Simulation summary

When Cu2PbSnTe4 in I-4 (+1.6% biaxial strain in the (100) plane) is calculated with GGA-PBEsol, the density of states within about 0.2 eV of the Fermi energy is 0.467 states/eV per atom, the E<sub>strained</sub> − E<sub>unstrained</sub> is 1.085 meV per atom and the mean in-plane stress σ<sub>∥</sub> (positive = tensile) is 0.361 GPa. When SnSi<sub>3</sub>Ge<sub>4</sub> in R3m, No. 160 (under biaxial strain of -3.6% in the (10-10) plane) is calculated with GFN1-xTB (tight binding), the density of states within about 0.2 eV of the Fermi energy is 0.090 states/eV per atom, the E<sub>strained</sub> − E<sub>unstrained</sub> is 25.75 meV per atom and the mean in-plane stress σ<sub>∥</sub> (positive = tensile) is -4.682 GPa. When Ni<sub>6</sub>SbSe<sub>2</sub> in I4mm, No. 107 is calculated with GGA-PBE, the density of states within about 0.2 eV of the Fermi energy is 0.933 states/eV per atom. We ran r²SCAN on Co7Ni in Pmm2 (+1.5% biaxial strain in the (001) plane, other dimensions held) and found that its density of states within about 0.2 eV of the Fermi energy is 0.820 states/eV per atom, its spin polarisation of the electronic states near the Fermi level is -70.81 %, its maximum local spin moment is 1.869 Bohr magnetons, its E<sub>strained</sub> − E<sub>unstrained</sub> is 7.000 meV per atom and its mean in-plane stress σ<sub>∥</sub> (positive = tensile) is 6.992 GPa. When ZrCrN2 in P-3m1 is calculated with LDA (VWN) (remark: not the ground state), the density of states within about 0.2 eV of the Fermi energy is 0.449 states/eV per atom, the mean Fermi speed is 2.523 10⁵ m/s, the spin polarisation of the electronic states near the Fermi level is 33.42 % and the maximum local spin moment is 2.021 Bohr magnetons. When Pd<sub>2</sub>GeSi in P2<sub>1</sub>/m, No. 11 is calculated with GGA-PBE, the density of states within about 0.2 eV of the Fermi energy is 0.258 states/eV per atom. We ran LDA on Cu<sub>2</sub>In in P6<sub>3</sub>/mmc, No. 194 (lattice fixed to that of Au<sub>2</sub>In) and found that its density of states within about 0.2 eV of the Fermi energy is 0.332 states/eV per atom. When Cr<sub>3</sub>Nb<sub>3</sub>C<sub>4</sub> in P-3m1, No. 164 (under an applied pressure of 5 GPa) is calculated with GGA-PBEsol (remark: doubtful), the density of states within about 0.2 eV of the Fermi energy is 0.940 states/eV per atom. When TiNbS<sub>3</sub>Te in P3m1, No. 156 (lattice fixed to that of TiReS<sub>3</sub>Te) is calculated with GGA-PBE, the density of states within about 0.2 eV of the Fermi energy is 0.753 states/eV per atom. We ran r²SCAN on Cu3Ni in I4/mmm (+2% uniaxial strain along [100], other dimensions held) (remark: doubtful: the average over energy may be far from the value at the Fermi level itself, and can even change the other way) and found that its density of states within about 0.2 eV of the Fermi energy is 0.434 states/eV per atom. We ran GGA-PBE on Mo3CrN4 in P-6m2 (+1.6% biaxial strain in the (0001) plane, other dimensions held) and found that its density of states within about 0.2 eV of the Fermi energy is 0.582 states/eV per atom, its E<sub>strained</sub> − E<sub>unstrained</sub> is 11.24 meV per atom and its mean in-plane stress σ<sub>∥</sub> (positive = tensile) is 11.48 GPa. We ran GGA-PBEsol on SrMgCuP<sub>2</sub> in P3m1, No. 156 and found that its density of states within about 0.2 eV of the Fermi energy is 0.468 states/eV per atom. When SrCaCu<sub>2</sub>O<sub>4</sub> in P4/mmm, No. 123 (biaxially strained by +1% in the (001) plane, cell otherwise fixed) is calculated with GGA-PBEsol, the density of states within about 0.2 eV of the Fermi energy is 0.183 states/eV per atom and the E<sub>strained</sub> − E<sub>unstrained</sub> is 2.786 meV per atom. We ran r²SCAN on FeCoPdNi in Pmmm (+3% biaxial strain in the (100) plane) and found that its density of states within about 0.2 eV of the Fermi energy is 0.470 states/eV per atom, its mean Fermi speed is 4.959 10⁵ m/s, its spin polarisation of the electronic states near the Fermi level is -43.92 % and its maximum local spin moment is 3.129 Bohr magnetons. When Zr<sub>2</sub>VRu<sub>3</sub>Si<sub>3</sub> in Amm2, No. 38 (-4.5% axial strain along [100] at fixed cross-section) is calculated with GGA-PBEsol, the density of states within about 0.2 eV of the Fermi energy is 0.739 states/eV per atom, the spin polarisation of the electronic states near the Fermi level is 1.58 %, the E<sub>strained</sub> − E<sub>unstrained</sub> is 26.99 meV per atom and the uniaxial stress (+ tensile, − compressive) is -13.31 GPa. We ran RPBE on TaRuCo2 in P4/mmm and found that its density of states within about 0.2 eV of the Fermi energy is 1.066 states/eV per atom and its mean Fermi speed is 3.099 10⁵ m/s. When SnSi<sub>7</sub> in P3m1, No. 156 (biaxially strained by +2% in the (0001) plane, cell otherwise fixed) is calculated with rev-vdW-DF2, the density of states within about 0.2 eV of the Fermi energy is 0.069 states/eV per atom. We ran AM05 on HfNi2 in Fd-3m (on the lattice of HfZn2) and found that its density of states within about 0.2 eV of the Fermi energy is 0.644 states/eV per atom and its maximum local spin moment is 0.000 Bohr magnetons. When rock salt zirconium nitride in Fm-3m, No. 225 is calculated with AM05, the density of states within about 0.2 eV of the Fermi energy is 0.323 states/eV per atom, the mean Fermi speed is 10.44 10⁵ m/s, the Hill-averaged shear modulus G<sub>H</sub> is 157.4 GPa, the VRH-averaged elastic modulus E is 395.3 GPa, the elastic modulus C<sub>11</sub> is 582.9 GPa and the elastic modulus C<sub>12</sub> is 112.8 GPa. As measured, it has a shear modulus of 153 GPa (rock salt, average shear modulus), a Young's modulus of 510 GPa (fcc), a C11 of 471 GPa (rock salt) and a C12 of 88 GPa (rock salt). When niobium carbide in F-43m, No. 216 (+1.5% axial strain along [111] at fixed cross-section) is calculated with GGA-PBEsol, the density of states within about 0.2 eV of the Fermi energy is 0.497 states/eV per atom, the mean Fermi speed is 5.366 10⁵ m/s, the E<sub>strained</sub> − E<sub>unstrained</sub> is 2.873 meV per atom and the uniaxial stress (+ tensile, − compressive) is 4.685 GPa. We ran GGA-PBEsol on PtTe in R-3m, No. 166 (under biaxial strain of +1% in the (0001) plane) and found that its density of states within about 0.2 eV of the Fermi energy is 0.491 states/eV per atom and its mean Fermi speed is 7.966 10⁵ m/s. When ZrCuSi<sub>2</sub> in P4/nmm, No. 129 (under biaxial strain of -2% in the (001) plane) is calculated with r²SCAN, the density of states within about 0.2 eV of the Fermi energy is 0.340 states/eV per atom, the E<sub>strained</sub> − E<sub>unstrained</sub> is 10.04 meV per atom and the mean in-plane stress σ<sub>∥</sub> (positive = tensile) is -5.361 GPa. We ran GGA-PBE on WNb<sub>2</sub>C<sub>3</sub> in P-3m1, No. 164 (under an applied pressure of 10 GPa) and found that its density of states within about 0.2 eV of the Fermi energy is 0.398 states/eV per atom. We ran WC on Fe2CoPd in P4/mmm and found that its density of states within about 0.2 eV of the Fermi energy is 0.967 states/eV per atom, its mean Fermi speed is 3.612 10⁵ m/s, its spin polarisation of the electronic states near the Fermi level is -61.90 % and its maximum local spin moment is 2.736 Bohr magnetons. When Lu<sub>2</sub>AsN<sub>2</sub> in I4/mmm, No. 139 (under an applied pressure of 2 GPa) is calculated with r²SCAN+rVV10 (remark: doubtful), the density of states within about 0.2 eV of the Fermi energy is 0.384 states/eV per atom. When silicon carbide in P6<sub>3</sub>/mmc, No. 194 (-1% uniaxial strain parallel to [11-20]) is calculated with LDA, the density of states within about 0.2 eV of the Fermi energy is 0.117 states/eV per atom, the E<sub>strained</sub> − E<sub>unstrained</sub> is 1.490 meV per atom and the uniaxial stress (+ tensile, − compressive) is -5.789 GPa. When ZrTi2N3 in Immm is calculated with PW91, the density of states within about 0.2 eV of the Fermi energy is 0.427 states/eV per atom. We ran PBE+D3(BJ) on VWS2Se2 in P-6m2, No. 187 and found that its density of states within about 0.2 eV of the Fermi energy is 0.241 states/eV per atom, its spin polarisation of the electronic states near the Fermi level is -6.80 % and its maximum local spin moment is 0.784 Bohr magnetons. We ran r²SCAN on AgCu<sub>4</sub>PdSn<sub>2</sub> in R3m, No. 160 and found that its density of states within about 0.2 eV of the Fermi energy is 0.261 states/eV per atom. When Fe<sub>2</sub>Co<sub>2</sub>PtNi in Amm2, No. 38 is calculated with GGA-PBEsol, the density of states within about 0.2 eV of the Fermi energy is 0.894 states/eV per atom, the spin polarisation of the electronic states near the Fermi level is -51.13 % and the maximum local spin moment is 2.726 Bohr magnetons. We ran GGA-PBEsol on dimanganese arsenide in P4/nmm, No. 129 and found that its density of states within about 0.2 eV of the Fermi energy is 0.608 states/eV per atom, its spin polarisation of the electronic states near the Fermi level is -30.31 % and its maximum local spin moment is 2.897 Bohr magnetons. In experiments on Mn2As (P4/nmm), the ordered moment is 3.5 μB (Cu2Sb (C38) type, for Mn, 298 K, B site, neutron diffraction). We ran LDA on Co<sub>4</sub>Ni<sub>3</sub>Cu in Pmmm, No. 47 (under an applied pressure of 2 GPa) and found that its density of states within about 0.2 eV of the Fermi energy is 1.247 states/eV per atom, its spin polarisation of the electronic states near the Fermi level is -69.71 % and its maximum local spin moment is 1.540 Bohr magnetons.